{"formula": "alpha-As2Te3", "sg": "C2/m", "case": "interstitial Mg", "xc": "DFT-HSE06", "remark": "a further charge may be stable; a lower state may be missing; the guest may have taken a host atom's site; this method missed its lab check", "lowest stable charge [e]": 0.00}
{"formula": "HfO2", "sg": "Pca21", "case": "Nb on Hf's site", "xc": "r²SCAN with HSE06 band edges", "remark": "the carriers may be the host's own; a charge may not be stable; this method missed its lab check", "lowest stable charge [e]": -5}
{"formula": "monoclinic HfZrO4 (HZO)", "sg": "#4", "case": "N_O center, ordered alloy, lattice site 2a, coordination shell Zr ×2, Hf ×1, O ×1 at avg. 2.21 Å", "xc": "r²SCAN with HSE06 band edges", "remark": "a further charge may be stable; this method missed its lab check", "lowest stable charge [e]": -1}
{"formula": "zinc-blende aluminum phosphide", "sg": "#216", "case": "Si_i center", "xc": "DD-RSH-CAM", "remark": "a lower state may be missing; this method missed its lab check", "lowest stable charge [e]": 0.00}
{"formula": "rhombohedral BaTiO3", "sg": "R3m", "case": "Fe on Ba's site", "xc": "DD-RSH-CAM", "remark": "the carriers may be the host's own; a charge may not be stable; a further charge may be stable; this method missed its lab check", "lowest stable charge [e]": -2}
{"formula": "monoclinic zirconium dioxide", "sg": "#14", "case": "N_i center", "xc": "r²SCAN with HSE06 band edges", "remark": "a lower state may be missing; the guest may have taken a host atom's site; a further charge may be stable", "lowest stable charge [e]": -3}
{"formula": "rutile titanium dioxide", "sg": "#136", "case": "F_i center", "xc": "DFT-HSE06", "remark": "a lower state may be missing; this method missed its lab check", "lowest stable charge [e]": -1}
{"formula": "alpha-gallium(III) oxide", "sg": "#167", "case": "Al_Ga center", "xc": "DD-RSH-CAM", "lowest stable charge [e]": 0.00}
{"formula": "monoclinic Al7BN8", "sg": "#8", "case": "W_Al center, ordered alloy, Wyckoff position 4b, coordinated by 4 N at an average distance of 1.90 Å", "xc": "DD-RSH-CAM", "remark": "the carriers may be the host's own; a charge may not be stable", "lowest stable charge [e]": -2}
{"formula": "zinc-blende GeSi", "case": "Ni_Si center", "xc": "DD-RSH-CAM", "remark": "a further charge may be stable; a charge may not be stable; this method missed its lab check", "lowest stable charge [e]": -2}
{"formula": "rhombohedral lithium niobate", "sg": "#161", "case": "In_Nb center", "xc": "r²SCAN with HSE06 band edges", "remark": "a further charge may be stable", "lowest stable charge [e]": -2}
{"formula": "orthorhombic Si2CN4 (silicon carbodiimide nitride)", "sg": "#41", "case": "B_N center, lattice site of multiplicity 8 and Wyckoff letter b, bonded to 1 C, bond lengths averaging 1.21 Å", "xc": "DFT-HSE06", "remark": "the carriers may be the host's own; a charge may not be stable", "lowest stable charge [e]": -2}
{"formula": "cubic gallium phosphide", "case": "Cl_P center", "xc": "r²SCAN with HSE06 band edges", "remark": "a charge may not be stable", "lowest stable charge [e]": -2}
{"formula": "ferroelectric lithium tantalate", "sg": "#161", "case": "Mo_i center", "xc": "DD-RSH-CAM", "remark": "a lower state may be missing; a further charge may be stable; this method missed its lab check", "lowest stable charge [e]": 0.00}
{"formula": "2H-WSe2", "sg": "P63/mmc", "case": "interstitial C", "xc": "r²SCAN+rVV10 with HSE06 band edges", "remark": "a lower state may be missing", "lowest stable charge [e]": -2}
{"formula": "α-aluminum oxide", "case": "Pt_Al center", "xc": "DFT-HSE06", "lowest stable charge [e]": -3}